First-principles data

| compound | space group | system | functional | remark | result |
|---|---|---|---|---|---|
| BaPtGaGe2 | I4mm | - | MACE-MPA-0 (machine-learned potential) | - | C44 40.15 GPa; maximum phonon frequency at Γ (simulation cell) 174.3 cm^-1; Poisson's ratio (Hill) 0.294; longitudinal wave velocity of the polycrystalline aggregate 3.702 km s⁻¹; speed of sound (shear waves, polycrystal) 1.999 km s⁻¹; elastic Debye temperature θ_D 236.2 K |
| ordered RbCuS0.5Se0.5 | No. 38 | - | HSE06 hybrid DFT | - | electron band mass 0.44 m_0 |
| CoRuNiAl | No. 123 | superlattice, 2/2 stacking | r2SCAN meta-GGA | - | electronic density of states near the Fermi level (within about 0.4 eV) 0.780 states/eV per atom; spin polarization near the Fermi level -13.96 %; highest spin moment of any atom 1.397 μ_B |
| PdNiIn2Bi | No. 156 | - | MACE-MPA-0 (machine-learned potential) | - | volume per atom 21.0 Å³/atom |
| SrMg2Au | No. 63 | - | vdW-DF-cx | - | calculated energy band gap 0.00 eV |
| NiRuAl3 | No. 65 | superlattice, 1/1 stacking | DFT (PBEsol) | - | heat of formation -0.57 eV/atom |
| Y2Hf4C3N3 | No. 13 | superlattice, 2/2 stacking | DFT (PBEsol) | - | volume per atom 12.7 Å³/atom |
| TiRh4Zn2Al | No. 123 | - | LAK | - | electronic density of states near the Fermi level (within about 0.4 eV) 0.219 states/eV per atom |
| ScZr3P2 | I4mm | - | OFR2 | doubtful: it includes the strain energy of another functional's geometry | heat of formation -1.08 eV/atom |
| CoAgCu4 | C2/m | 2 + 2 superlattice | r2SCAN meta-GGA | - | electronic density of states near the Fermi level (within about 0.4 eV) 0.423 states/eV per atom; spin polarization near the Fermi level -29.81 %; highest spin moment of any atom 1.892 μ_B |
| ordered Hf0.5Ti0.5CoB3 | No. 12 | superlattice, 2/2 stacking | PET-OMat-S (machine-learned potential) | - | incompressibility 256 GPa |
| Co3Cu | No. 44 | - | DFT (PBEsol) | - | ρ_calc 9.416 g/cc; mean nearest-neighbour distance 2.439 angstrom; lattice parameter a 2.478 angstrom; b-axis lattice constant 8.038 angstrom; unit-cell edge length c 4.257 angstrom; mean nearest-neighbour (NN) distance of cobalt for a coordination number of 12 2.465 angstrom |